Calculated properties

[DFT-r2SCAN] hexagonal Nb2AuC (P6_3/mmc, #194): density = 10.94 g/cm³, energy above competing phases = -2 meV/atom, cohesive energy = 6.45 eV/atom, states at Fermi level = 0.51 per eV per atom
[r2SCAN+rVV10] rhombohedral YScCF2 (R-3m, #166): density = 4.39 g/cm³, cohesive energy = 6.26 eV/atom
[DFT-r2SCAN] tetragonal Tb2AgZn (P4/mmm, #123): density = 8.81 g/cm³, energy above competing phases = 0 meV/atom, states at Fermi level = 0.73 per eV per atom
[DFT-PBEsol] fresnoite (Ba2TiSi2O8): density = 4.47 g/cm³ [experiment: density = 4.43 g/cm³ (fresnoite)]
[DFT-r2SCAN] hexagonal CaGeB (P-6m2, #187): density = 4.13 g/cm³, energy above competing phases = 269 meV/atom, cohesive energy = 4.40 eV/atom, states at Fermi level = 0.28 per eV per atom
[DFT-PBEsol] cubic NaTl2Bi (Fm-3m, #225): density = 9.16 g/cm³, states at Fermi level = 0.10 per eV per atom
[DFT-r2SCAN] SnSbTe (P3m1): density = 6.19 g/cm³, cohesive energy = 2.85 eV/atom
[DFT-r2SCAN] hexagonal CsLiWO4 (cesium lithium tungstate) (P6_3, #173): density = 4.55 g/cm³, energy above competing phases = -20 meV/atom, cohesive energy = 5.50 eV/atom
[r2SCAN+U] monoclinic K2NiF5 (P2_1/c, #14): density = 3.13 g/cm³, energy above competing phases = 22 meV/atom
[DFT-r2SCAN] hexagonal Bi2(OH)3F3 (P-6, #174): density = 6.84 g/cm³, energy above competing phases = 42 meV/atom, cohesive energy = 3.73 eV/atom
[r2SCAN+rVV10] monoclinic Na2PdS2 (C2/m, #12): density = 3.57 g/cm³, cohesive energy = 3.55 eV/atom
[DFT-r2SCAN] orthorhombic Y2ZrN3 (Immm, #71): density = 6.33 g/cm³, energy above competing phases = 14 meV/atom, cohesive energy = 6.68 eV/atom, states at Fermi level = 0.19 per eV per atom